Simulation summary

transition-state theory on r2SCAN+rVV10 gives the reaction Mo(cht)(CO)3 → Mo(cht)(CO)2* + CO (Mo(cht)(CO)3 = tricarbonyl(cycloheptatriene)molybdenum) at a full inhibitor layer of butanal (bound by butanal → C4H8O*; 0.9 per nm²) on a-Si₃N₄ with an areal density of 4.3 per nm² for NH₂ and 4.3 per nm² for NH (1.16 nm² cell, gas at 10 Pa) (remark: not checked against measurements; its edge-sharing tetrahedra may be unusually reactive; one patch of a glass that a learned potential made; the slab has a lower form; with estimated vibrations) a Arrhenius activation energy of desorption of the gaseous product (250 °C) of 0.14 eV, a log10 of the prefactor of desorption of the gaseous product in s⁻¹ (250 °C) of 13.6 and a log10 of the rate constant of desorption of the gaseous product in s⁻¹ (250 °C) of 12.3.